Simulation summary

* LiScTe2 (space group R-3m): r2SCAN+rVV10 formation energy from the elements -1.38 eV atom⁻¹
* MnBr2 (space group P-3m1, No. 164): r2SCAN+rVV10 density 4.64 g cm⁻³, formation energy with respect to competing phases 31 meV per atom, cohesion energy 3.33 eV atom⁻¹; vs expt.: MnBr2 (CdI2 type, P-3m1): density 4.385 g/cm³ (298 K, pycnometry in toluene), cohesive energy 209.4 kcal/mol
* KCr3Se3S2 (space group P21/m): DFT (PBE) highest magnetic moment on any atom 2.66 μB, magnetization 0.00 T, energy of the lowest non-ferromagnetic order relative to the ferromagnetic state -46.9 meV per magnetic atom
* Mn2FeGe2 (space group Pnma): DFT (r2SCAN) V/N 14.6 Å³/atom
* KBr2F (space group P4/mmm): r2SCAN+rVV10 V/N 26.5 Å³/atom
* CdB2O4 (space group I-4, No. 82): DFT (r2SCAN) V/N 9.3 Å³/atom
* Li2Si2O5 (space group P2/c, No. 13): PBEsol, Reuss's bound at 300 K PBEsol-calculated K_Reuss at room temperature 66 GPa
* UCo2Ge2 (space group I4/mmm): DFT (r2SCAN) highest magnetic moment on any atom 2.30 μB, magnetization 0.04 T, absolute value of the spin polarization at E_F 11 %, energy of the lowest non-ferromagnetic order relative to the ferromagnetic state -69 meV per magnetic atom
* LuRe2CP (space group Cmcm, No. 63): DFT (r2SCAN) formation energy from the elements -0.53 eV atom⁻¹
* BaEu2HfO6 (space group C2/m, No. 12): DFT (r2SCAN) density 6.22 g cm⁻³, formation energy with respect to competing phases 196 meV per atom, cohesion energy 6.18 eV atom⁻¹
* ZrRhSn (space group P-62c): DFT (r2SCAN) density 9.12 g cm⁻³, formation energy with respect to competing phases -110 meV per atom, cohesion energy 5.64 eV atom⁻¹, Fermi-level density of states 0.40 per eV per atom
* Li7Ge2AsO10 (space group C2/m): hybrid DFT (HSE06) calculated minimum direct band gap 5.53 eV
* K2Mg(SeO3)2 (space group R-3m): r2SCAN+rVV10 density 3.69 g cm⁻³, formation energy with respect to competing phases -16 meV per atom, cohesion energy 4.15 eV atom⁻¹
* FeCo3P2 (space group Pmn21, No. 31): DFT (r2SCAN) formation energy from the elements -0.43 eV atom⁻¹
* TiRuP (space group Pnma, No. 62): hybrid DFT (HSE06) calculated bandgap 0.00 eV; vs expt.: TiRuP (C22 (Fe2P type), P-62m): band gap 0 eV (a metal, no gap)
* BiInO3 (space group Pnma, No. 62): r2SCAN+rVV10 shear modulus of elasticity 62 GPa, Young's modulus E 164 GPa